Simulation summary

Formula, Case, Theory, Remark, Result
S_O near the a-Al2O3/monolayer MoS2 interface, "3.6 Å into the amorphous Al2O3 from interface 1, at a site bonded to 3 Al, Fermi level at the VBM of monolayer MoS2, against orthorhombic S8 and O2 molecules", HISS, one site in one model; not converged with the cell's size; not checked against measurements, formation energy for a defect charge of +1 3.72 eV
Hf(N(CH3)2)4(NH2) on Hf/N-terminated HfN(100), -, optB88-vdW//rev-vdW-DF2, the same calculation in rev-vdW-DF2 missed its lab check, "formation energy referenced to solid Hf and gas-phase CH4, NH3 and H2 0.02 eV"
atomic Si adsorbed on Si-terminated Mo3Si(110) precovered with 11.8 O per nm², slab cell with a surface area of 1.35 nm², RPBE//rev-vdW-DF2, "the same calculation in rev-vdW-DF2 missed its lab check on clean surfaces; the surface itself rearranges; the layer rearranges into a higher form than its reference, and a lower one may exist; the layer has a lower arrangement that the search missed", "E_f (vs. SiH4(g), H2(g)) 0.47 eV; E_ads − E_ads(clean surface), positive if weaker 0.76 eV"
interstitial H near the interface of amorphous Al2O3 on amorphous SiO2, "3.6 Å into the amorphous SiO2 from interface 1, bonded to 1 O at charge +1, bonded to 1 Si at charge -1, Fermi level at the VBM of amorphous Al2O3, against H2 molecules", r2SCAN meta-GGA, one site in one model; not checked against measurements, formation energy for a defect charge of 0 2.26 eV